Task: estimate the HSE06+BSE result for α-quartz silicon(IV) oxide (at 1.5 GPa).
Answer: binding energy of the lowest direct exciton 1.128 eV and refractive index at 589 nm with excitons 1.618
In experiments on SiO2 (quartz, P3121) at ambient pressure, the refractive index is 1.54 (at 633 nm). In experiments on SiO2 (α-quartz, P3121) at ambient pressure, the exciton binding energy is 0.6 eV (single crystal, approximate, absorption edge minus first exciton peak).

Q: What does HSE06+BSE give for SbAlF6 (space group R-3) (at the lattice parameters of IrAlF6)?
A: The binding energy of the lowest direct exciton is 0.952 eV, the energy of the lowest bright exciton is 4.651 eV and the refractive index at 589 nm with excitons is 1.774.

Task: estimate the HSE06+BSE result for ordered RbTa0.5Nb0.5O3 (space group Imm2).
Answer: binding energy of the lowest direct exciton 0.447 eV and refractive index at 589 nm with excitons 2.292

Q: What does HSE06+BSE give for NaK2Br3 (space group I4/mmm)?
A: The binding energy of the lowest direct exciton is 0.872 eV, the energy of the lowest bright exciton is 4.496 eV and the refractive index at 589 nm with excitons is 1.830.

Q: What does HSE06+BSE give for scandium dioxide (ScO2) (space group C2/m) (-1.5% uniaxial deformation along [100])?
A: The binding energy of the lowest direct exciton is 0.700 eV, the energy of the lowest bright exciton is 4.704 eV and the refractive index at 589 nm with excitons is 2.171.

Q: What does HSE06+BSE give for ceria (ceric oxide) (space group Fm-3m) (remark: doubtful)?
A: The binding energy of the lowest direct exciton is 0.427 eV, the energy of the lowest bright exciton is 3.231 eV and the refractive index at 589 nm with excitons is 2.730.
Experiment gives CeO2 (Fm-3m) a refractive index of 2.1 (fluorite, visible).

Q: What does HSE06+BSE give for burnt lime (CaO) (space group P6_3/mmc) (+1.5% biaxial strain in (0001), no Poisson relaxation)?
A: The binding energy of the lowest direct exciton is 0.680 eV, the energy of the lowest bright exciton is 4.495 eV and the refractive index at 589 nm with excitons is 2.043.
Experimentally, unstrained CaO (cubic, Fm-3m) has a refractive index of 1.838 (at 589 nm, 298 K).

Q: What does HSE06+BSE give for SrTiO3 (space group R3c)?
A: The binding energy of the lowest direct exciton is 0.487 eV and the refractive index at 589 nm with excitons is 2.473.
In the lab, SrTiO3 (Pm-3m) shows a refractive index of 2.2907 (at 1400 nm).

Task: estimate the HSE06+BSE result for zinc-blende boron nitride.
Answer: binding energy of the lowest direct exciton 0.338 eV, energy of the lowest bright exciton 9.977 eV and refractive index at 589 nm with excitons 2.197
As measured, it has a refractive index of 2.12 (cubic). As measured, BN (hexagonal, P63/mmc) has an exciton binding energy of 130 meV.

Task: estimate the HSE06+BSE result for CsTl2BiF6 (space group R3).
Answer: binding energy of the lowest direct exciton 1.298 eV, energy of the lowest bright exciton 4.417 eV and refractive index at 589 nm with excitons 1.885

Q: What does G0W0+BSE give for Al2TeSe4 (space group I4/m) (-1% uniaxial deformation along [110]) (remark: doubtful: the k-mesh, or the interpolation on it, may be too coarse)?
A: The binding energy of the lowest direct exciton is 0.396 eV.

Task: estimate the HSE06+BSE result for MgHfF6 (space group Fm-3m).
Answer: binding energy of the lowest direct exciton 3.632 eV, energy of the lowest bright exciton 7.057 eV and refractive index at 589 nm with excitons 1.475

Q: What does HSE06+BSE give for Sn2ZrF8 (space group C2/m) (+2.4% biaxial strain in (001), no Poisson relaxation)?
A: The binding energy of the lowest direct exciton is 1.069 eV, the energy of the lowest bright exciton is 4.471 eV and the refractive index at 589 nm with excitons is 1.866.

Q: What does HSE06+BSE give for PbB2O3F2 (space group P31m)?
A: The binding energy of the lowest direct exciton is 0.960 eV, the energy of the lowest bright exciton is 6.039 eV and the refractive index at 589 nm with excitons is 1.885.

Q: What does HSE06+BSE give for Cs2BeO2 (space group I4/mmm)?
A: The binding energy of the lowest direct exciton is 0.792 eV and the refractive index at 589 nm with excitons is 1.818.

Q: What does HSE06+BSE give for Mg5ZnO6 (space group P-6m2) (at 2 GPa)?
A: The binding energy of the lowest direct exciton is 0.615 eV, the energy of the lowest bright exciton is 4.070 eV and the refractive index at 589 nm with excitons is 1.814.